DFT results

Within DD-PBE0, substitutional Cl at the O site in amorphous InGaZnO₄ quenched at 3 K/ps (O site, original bond lengths 1.87 Å (Ga), 2.06 Å (Zn), 2.12 Å (In)) (remark: a learned potential made the glass; not checked against measurements; one site in one model) is found to have a (+/-) defect level below the bottom of the conduction band of -0.36 eV.